Calculated properties

Sc$_3$InN$_4$ (R$\bar{3}$m), neutral Sc vacancy (site 2 of 2), 32-atom cell, from the pure elements by PBEsol -> ΔE$_f$ 9.79 eV
Au, neutral N interstitial, 27-atom cell, from the pure elements by rVV10 (remark: doubtful: it includes the strain energy of another functional's geometry) -> ΔE$_f$ 4.27 eV